Simulation summary

Calculations on the (110) surface of NaLi2AsO4 [Pmn21] (8.4 Å film) with PET-MAD-S 1.6 (machine-learned potential) yield a surface energy σ of 0.53 J/m2.
With HSE06 hybrid DFT, we obtain for the (101) surface plane of IrCs$_2$Cl$_4$Br$_2$ [I4/mmm, No. 139] (film thickness 11.9 Å) a magnetic moment per atom of 0.11 μB per atom.
Calculations on a neutral vacancy on the rhodium sublattice in RhNb$_4$ [R$\bar{3}$m, No. 166] (35-atom supercell, Nb-rich conditions) with r2SCAN meta-GGA yield a defect formation enthalpy ΔH$_f$ of 3.00 eV.
With r2SCAN+D3(BJ), we obtain for a free-standing 2D crystal of Bi$_2$BaO$_4$ [C2/m, No. 12] (1L) a CBM depth below vacuum of 1.26 eV.
With DFT-LDA, we obtain for arsenic incorporated on the germanium sublattice in V$_7$Ge [Pm$\bar{3}$, No. 200] (1/4 substitution) a density of states within about 0.4 eV of the Fermi energy of 1.035 states/eV per atom.
Calculations on ZnRuZr$_2$ [P4/mmm, No. 123] with DFT-LDA (remark: doubtful) yield an average band velocity magnitude at E$_F$ of 3.298 10⁵ m/s.
Calculations on the (100) surface plane of VCuK$_2$S$_4$ [Fddd, No. 70] (film thickness 4.0 Å) with r2SCAN meta-GGA yield a nearest-neighbor distance averaged over all atoms of 2.431 Å, a distance between the top and bottom atomic planes of the slab of 4.811 Å and a shortest interatomic distance of 2.085 Å.
With HSE06 hybrid DFT, we obtain for the (001) surface of V4AgTe8 [F-43m] (5.4 Å film) a magnetic moment per atom of 0.58 μB per atom.
With DFT (PBEsol), we obtain for the (110) surface plane of Ni$_2$CoFe$_2$Mn [P4mm, No. 99] (film thickness 5.2 Å) a surface energy σ of 2.90 J/m2.
With DFT (PBEsol), we obtain for N substituting for O (5-fold site) in La2Cu2O5 [Cm] (1 in 20) a substitution energy E$_{sub}$ of 3.84 eV.
Calculations on GaZn$_2$Ti$_2$Zr$_2$Si [C222, No. 21] with vdW-DF3-opt2 yield a density of states within about 0.4 eV of the Fermi energy of 0.716 states/eV per atom.
With PET-OMat-S (machine-learned potential), we obtain for the (0001) surface plane of NpI$_3$ (neptunium triiodide) [P6$_3$/m, No. 176] (film thickness 9.1 Å) (remark: not the ground state) a surface energy σ of 0.06 J/m2.
With r2SCAN meta-GGA, we obtain for silicon incorporated on the aluminum sublattice in Al$_4$Ga$_3$Sr [P4/mmm, No. 123] (1/16 substitution) (remark: doubtful) a substitution energy E$_{sub}$ of 0.73 eV.
Calculations on a neutral interstitial hydrogen atom in Cu$_2$GdO$_4$ [I4$_1$/a, No. 88] (28 atoms per supercell) with r2SCAN meta-GGA yield a density of states within about 0.4 eV of the Fermi energy of 0.181 states/eV per atom, a spin polarisation of the electronic states near the Fermi level of 88.45 %, a total spin moment per cell of 33 Bohr magnetons and a largest on-site spin moment of 6.949 Bohr magnetons.
With DFT-LDA, we obtain for the (100) surface plane of Cd$_4$MgSe$_5$ [I$\bar{4}$, No. 82] (film thickness 19.1 Å) (remark: doubtful: it includes the strain energy of another functional's geometry) a surface energy σ of 0.80 J/m2.
Calculations on tin incorporated on the germanium sublattice (3-fold site) in PtLaGe$_2$ [P2$_1$/m, No. 11] (1/16 substitution) with DFT (PBEsol) yield a substitution energy E$_{sub}$ of 0.33 eV.